{"formula": "B1 In1 N1 Sb1", "sg": "P3m1, trigonal", "xc": "PBE+D3(BJ)", "lowest optical phonon at the zone centre (negative if imaginary) [cm⁻¹]": 65.96}